Computed values

[PBEsol (partly with r²SCAN force constants) + T-matrix and Boltzmann transport] wurtzite BeO, Cr_Be, q = -1, S = 5/2, without phonon–carrier scattering, n_def = 1×10²⁰ cm⁻³ (remark: the same calculation in r2SCAN missed its lab check on dopants that give free carriers; the defect's scattering is probably a little low; leaves out scattering by the defect's spin or reorientation): ⟨τph-def⁻¹⟩ at 3 THz = 11 ns⁻¹, ⟨τph-def⁻¹⟩ at 4 THz = 430 ns⁻¹, ⟨τph-def⁻¹⟩ at 6 THz = 58 ns⁻¹, ⟨τph-def⁻¹⟩ at 8 THz = 70 ns⁻¹, ⟨τph-def⁻¹⟩ at 12 THz = 130 ns⁻¹, ⟨τph-def⁻¹⟩ at 16 THz = 150 ns⁻¹